Simulation summary

- clean (110) facet of W, reaction RuCpEt(CO)2 → Ru(C5H5)Et(CO)* + CO* (RuCpEt(CO)2 = dicarbonyl(cyclopentadienyl)(ethyl)ruthenium), 1.13 nm² cell, gas at 10 Pa: transition-state theory on r²SCAN+rVV10 (remark: this method missed its lab check on sticking probabilities; a higher saddle may lie on the way; an unconfirmed saddle; with estimated vibrations) log10 of the net rate per site in s⁻¹ at 150 °C, ignoring competing reactions 4.2, log10 of the net rate per site in s⁻¹ at 250 °C, ignoring competing reactions 4.2, log10 of the net rate per site in s⁻¹ at 350 °C, ignoring competing reactions 4.1, log10 of the net rate per site in s⁻¹ at 450 °C, ignoring competing reactions 3.9
- amorphous SiO2 with 4.1 OH per nm², reaction [C2H3O2]* + Hf(NEtMe)4 → NEtMe* + [C2H3O2]Hf(NEtMe)3 (Hf(NEtMe)4 = tetrakis(ethylmethylamido)hafnium) at a full inhibitor layer of acetic acid (bound by AcOH + OH* → C2H3O2* + H2O; 3.4 per nm²), 1.45 nm² cell, gas at 10 Pa: transition-state theory on r²SCAN+rVV10 (remark: not checked against measurements; an unconfirmed saddle; one patch of a glass that a learned potential made; the slab has a lower form; with estimated vibrations) log10 of the net rate per site in s⁻¹ at 150 °C, ignoring competing reactions -6.4, log10 of the net rate per site in s⁻¹ at 250 °C, ignoring competing reactions -6.7, log10 of the net rate per site in s⁻¹ at 350 °C, ignoring competing reactions -6.9
- amorphous Al2O3 surface with an OH density of 7.2 nm⁻², reaction C6H6N* + H2 → aniline + H* at a full inhibitor layer of aniline (bound by aniline + OH* → C6H6N* + H2O; 4.5 per nm²), 1.11 nm² cell, gas at 10 Pa: transition-state theory on rev-vdW-DF2//r²SCAN+rVV10 (remark: r2SCAN+rVV10 missed its lab check on layers' densities and losses; one patch of a glass that a learned potential made; the loss may only thin the layer; the slab has a lower form) log10 of the net rate per site in s⁻¹ at 150 °C, ignoring competing reactions -17.6, log10 of the net rate per site in s⁻¹ at 250 °C, ignoring competing reactions -13.7, log10 of the net rate per site in s⁻¹ at 350 °C, ignoring competing reactions -11.0, log10 of the net rate per site in s⁻¹ at 450 °C, ignoring competing reactions -9.1
- OH/H-terminated Si(100)-(2×1) (one of each per dimer, all OH on the same side of the dimer row), reaction O-[C3H9Si]* + Ru(EtCp)2 → O-Ru(EtCp)* + [C3H9Si]EtCp (Ru(EtCp)2 = bis(ethylcyclopentadienyl)ruthenium) at a full inhibitor layer of (dimethylamino)trimethylsilane (bound by SiMe3(NMe2) + H* → SiC3H9* + C2H7N; 3.4 per nm²), less one molecule per cell,, 1.18 nm² cell, gas at 10 Pa: transition-state theory on optB88-vdW//r²SCAN+rVV10 (remark: not checked against measurements; from a constrained structure, not a true saddle; the final products' energy is unknown; with estimated vibrations) log10 of the net rate per site in s⁻¹ at 150 °C, ignoring competing reactions -48.3, log10 of the net rate per site in s⁻¹ at 250 °C, ignoring competing reactions -39.6, log10 of the net rate per site in s⁻¹ at 350 °C, ignoring competing reactions -33.8
- amorphous HfO2 with 6.7 OH per nm², reaction O-H* + Hf(NMe2)4 → O-Hf(NMe2)3* + HNMe2 (Hf(NMe2)4 = tetrakis(dimethylamido)hafnium) at a full inhibitor layer of methanesulfonic acid (bound by MeSO3H + OH* → CH3SO3* + H2O; 4.2 per nm²), less one molecule per cell,, 1.19 nm² cell, gas at 10 Pa: transition-state theory on optB88-vdW//r²SCAN+rVV10 (remark: not checked against measurements; an unconfirmed saddle; one patch of a glass that a learned potential made; the reference layer relaxed to a lower form; the separated products may be too high; with estimated vibrations) log10 of the net rate per site in s⁻¹ at 150 °C, ignoring competing reactions -0.3, log10 of the net rate per site in s⁻¹ at 250 °C, ignoring competing reactions -1.6, log10 of the net rate per site in s⁻¹ at 350 °C, ignoring competing reactions -2.6
- clean (0001) facet of Ru, reaction HfCl4 → HfCl3* + Cl* at a full inhibitor layer of hexafluoroacetylacetone (enol) (bound by Hhfac → C5HO2F6* + ½ H2; 2.5 per nm²), less one molecule per cell,, 1.57 nm² cell, gas at 10 Pa: transition-state theory on rev-vdW-DF2//r²SCAN+rVV10 (remark: not checked against measurements; the product can fall back, so it assumes a further step that takes 1 s; with estimated vibrations) log10 of the net rate per site in s⁻¹ at 150 °C, ignoring competing reactions -0.6, log10 of the net rate per site in s⁻¹ at 250 °C, ignoring competing reactions -0.4, log10 of the net rate per site in s⁻¹ at 350 °C, ignoring competing reactions -0.2
- a-Si3N4 surface bearing 4.3 NH2 groups and 4.3 NH groups per nm², reaction N-H* + Ru(tmm)(CO)3 → N-Ru(CO)3(tmm·H)* (Ru(tmm)(CO)3 = tricarbonyl(trimethylenemethane)ruthenium) at a full inhibitor layer of benzotriazole (bound by benzotriazole + NH2* → C6H4N3* + NH3; 3.4 per nm²), less one molecule per cell,, 1.16 nm² cell, gas at 10 Pa: transition-state theory on rev-vdW-DF2//r²SCAN+rVV10 (remark: not checked against measurements; from a constrained structure, not a true saddle; its edge-sharing tetrahedra may be unusually reactive; one patch of a glass that a learned potential made; the product can fall back, so it assumes a further step that takes 1 s; the slab has a lower form; the true top may be higher; with estimated vibrations) log10 of the net rate per site in s⁻¹ at 150 °C, ignoring competing reactions -21.7, log10 of the net rate per site in s⁻¹ at 250 °C, ignoring competing reactions -20.1, log10 of the net rate per site in s⁻¹ at 350 °C, ignoring competing reactions -19.0
- clean (111) facet of Cu, reaction Ru(EtCp)2 → C14H17Ru* + H* (by C-H scission; Ru(EtCp)2 = bis(ethylcyclopentadienyl)ruthenium) at a full inhibitor layer of 1-octanethiol (bound by OctSH → C8H17S* + ½ H2; 6.1 per nm²), less one molecule per cell,, 1.48 nm² cell, gas at 10 Pa: transition-state theory on optB88-vdW//r²SCAN+rVV10 (remark: not checked against measurements; a structure isn't fully relaxed; from a constrained structure, not a true saddle; the final products' energy is unknown; with estimated vibrations) log10 of the net rate per site in s⁻¹ at 150 °C, ignoring competing reactions -36.9, log10 of the net rate per site in s⁻¹ at 250 °C, ignoring competing reactions -29.9, log10 of the net rate per site in s⁻¹ at 350 °C, ignoring competing reactions -25.2
- clean (110) facet of Mo, reaction HfCl4 → HfCl3* + Cl* at a full inhibitor layer of aniline (bound by aniline → C6H6N* + ½ H2; 2.6 per nm²), 1.54 nm² cell, gas at 10 Pa: transition-state theory on r²SCAN+rVV10 (remark: not checked against measurements; an unconfirmed saddle; the inhibitors move aside, over an unknown barrier; the product can fall back, so it assumes a further step that takes 1 s; with estimated vibrations) log10 of the net rate per site in s⁻¹ at 150 °C, ignoring competing reactions -8.4, log10 of the net rate per site in s⁻¹ at 250 °C, ignoring competing reactions -9.3, log10 of the net rate per site in s⁻¹ at 350 °C, ignoring competing reactions -10.0
- bare TiN(100), reaction SiMe3(NMe2) → C5H14NSi* + H* (by C-H scission, on the surface's metal atoms; SiMe3(NMe2) = (dimethylamino)trimethylsilane), 1.16 nm² cell, gas at 10 Pa: transition-state theory on r²SCAN+rVV10 (remark: this method missed its lab check on sticking probabilities; assumes that the H is carried off) log10 of the net rate per site in s⁻¹ at 150 °C, ignoring competing reactions -6.0, log10 of the net rate per site in s⁻¹ at 250 °C, ignoring competing reactions -5.5, log10 of the net rate per site in s⁻¹ at 350 °C, ignoring competing reactions -5.0, log10 of the net rate per site in s⁻¹ at 450 °C, ignoring competing reactions -4.7
- bare Co(0001), reaction [C6H17N2Si]* + Ru(EtCp)2 → EtCp* + [C6H17N2Si]Ru(EtCp)* (Ru(EtCp)2 = bis(ethylcyclopentadienyl)ruthenium) at a full inhibitor layer of bis(dimethylamino)dimethylsilane (bound by SiMe2(NMe2)2 → SiC6H17N2* + ½ H2; 0.7 per nm²), 1.47 nm² cell, gas at 10 Pa: transition-state theory on rev-vdW-DF2//r²SCAN+rVV10 (remark: not checked against measurements; from a constrained structure, not a true saddle; the product can fall back, so it assumes a further step that takes 1 s; with estimated vibrations) log10 of the net rate per site in s⁻¹ at 150 °C, ignoring competing reactions -17.4, log10 of the net rate per site in s⁻¹ at 250 °C, ignoring competing reactions -14.6, log10 of the net rate per site in s⁻¹ at 350 °C, ignoring competing reactions -14.0
- amorphous Si2N2O functionalized with NH2 at 1.7/nm², OH at 3.4/nm² and NH at 3.4/nm², reaction SiCl4 → SiCl3* + Cl*, 1.18 nm² cell, gas at 10 Pa: transition-state theory on HSE06-D3(BJ)//r²SCAN+rVV10 (remark: r2SCAN+rVV10 missed its lab check on sticking probabilities; its edge-sharing tetrahedra may be unusually reactive; one patch of a glass that a learned potential made; the product can fall back, so it assumes a further step that takes 1 s; the slab has a lower form; with estimated vibrations) log10 of the net rate per site in s⁻¹ at 150 °C, ignoring competing reactions -2.3, log10 of the net rate per site in s⁻¹ at 250 °C, ignoring competing reactions -2.0, log10 of the net rate per site in s⁻¹ at 350 °C, ignoring competing reactions -2.3, log10 of the net rate per site in s⁻¹ at 450 °C, ignoring competing reactions -3.7